{"formula": "RbBF4", "sg": "No. 63", "case": "neutral F vacancy (site 2 of 2), 36-atom supercell", "xc": "DFT-r2SCAN", "net spin moment of the cell [μB]": 1, "largest spin moment on one atom [μB]": 0.134}
{"formula": "ordered Zr0.5Ti0.5O2", "sg": "No. 119", "case": "(100) slab, slab thickness = 7.8 Å", "xc": "DFT-PBEsol", "mean distance to the nearest neighbour [Å]": 1.907, "distance between the film's outermost nuclei [Å]": 6.633, "shortest distance between two atoms [Å]": 1.766}
{"formula": "SnPtSe4", "sg": "P2/m", "case": "sheet, 2 layers", "xc": "rVV10", "electron affinity [eV]": 4.9}
{"formula": "L10 FePt", "case": "(101) slab, slab thickness = 10.9 Å", "xc": "MACE-MPA-0 (machine-learned potential)", "surface energy [J/m²]": 1.7}
{"formula": "InGaAl2P4", "sg": "No. 8", "case": "(010) slab, slab thickness = 3.9 Å", "xc": "DFT-r2SCAN", "ionization energy [eV]": 6.0}
{"formula": "ordered Sr0.25Ca0.75Pb3", "sg": "No. 229", "xc": "DFT-r2SCAN", "volume [Å³ per atom]": 30}
{"formula": "HfSnS2SeTe", "case": "2D slab", "xc": "LAK", "remark": "doubtful: it includes the strain energy of another functional's geometry", "formation energy [eV per atom]": -0.8}
{"formula": "SnGe2O6", "sg": "No. 5", "xc": "optB86b-vdW", "electron effective mass [electron masses]": 0.48}
{"formula": "Ru2RhAl3", "sg": "No. 164", "xc": "MACE-MPA-0 (machine-learned potential)", "formation energy [eV per atom]": -0.8}
{"formula": "GaAlP2", "sg": "P3m1", "case": "(11-20) surface, 3.8 Å film", "xc": "DFT-r2SCAN", "electron affinity [eV]": 3.7}
{"formula": "ScInAlN3", "sg": "No. 156", "case": "(11-20) slab, slab thickness = 9.4 Å", "xc": "DFT-PBEsol", "mean distance to the nearest neighbour [Å]": 2.052, "distance between the film's outermost nuclei [Å]": 8.059, "shortest distance between two atoms [Å]": 1.889}
{"formula": "ordered MoS0.25Se1.75", "sg": "No. 156", "case": "neutral Mo vacancy (site 3 of 4), 36-atom supercell", "xc": "PBE+D3(BJ)", "remark": "doubtful: the moment doesn't fit the electron count, so bands are partly filled on this k-mesh", "net spin moment of the cell [μB]": 0.740, "largest spin moment on one atom [μB]": 0.124}
{"formula": "ilmenite NiTiO3", "sg": "R-3", "case": "(10-11) surface, 8.4 Å film", "xc": "rigid-ion Morse (force field)", "surface energy [J/m²]": 1.8}
{"formula": "CdZrP2", "sg": "P3m1", "case": "Ti substituting for Zr, 1 in 9", "xc": "DFT-PBEsol", "lattice constant a [Å]": 4.330, "lattice constant c [Å]": 5.459, "mean distance from the doped site to its 5 nearest neighbours [Å]": 2.545, "change in volume per atom [%]": -1.033}
{"formula": "CdGeSe2", "sg": "No. 160", "case": "2D slab, 1L", "xc": "DFT (LDA)", "remark": "doubtful", "electron affinity [eV]": 5.8}
{"formula": "fcc In", "case": "(001) slab, slab thickness = 16.8 Å", "xc": "PW91", "remark": "doubtful", "density of states within about 0.2 eV of the Fermi level [states/eV per atom]": 0.559}